DFT results

HSE06 run on WMoIr2Ru4 (Amm2), on the lattice of WMoIr2Co4 finished: DOS near E_F (about ±0.2 eV) = 0.345 states/eV per atom
TM run on WPd7 (I4/mmm) finished: DOS near E_F (about ±0.2 eV) = 0.745 states/eV per atom
r2SCAN run on CdGa2 (I4/mmm), on the lattice of InGa2 finished: DOS near E_F (about ±0.2 eV) = 0.396 states/eV per atom, Fermi velocity averaged over the Fermi surface = 12.06 10⁵ m/s, C11 = 31.43 GPa, C12 = 37.55 GPa, C13 = 43.39 GPa, C33 = 43.58 GPa
PBEsol run on AgCu3In (P-1) finished: DOS near E_F (about ±0.2 eV) = 0.297 states/eV per atom